Calculated properties

We ran DD-PBE0 on HSE06 geometries on calcium on the zirconium site complexed with fluorine on the oxygen site in monoclinic ZrO₂ (charge 0, spin 1/2, on the O site with 3 Zr at a mean 2.09 Å, about C1 symmetry, nucleus: Zr with 7 O at 1.99 to 2.35 Å, 2.14 Å from the atom with the most spin) (remark: this charge is never the stable one; the isotropic part lacks core polarization) and found that its ⁹¹Zr anisotropic hyperfine coupling constant b (A∥ = a + 2b) is -1.97 MHz.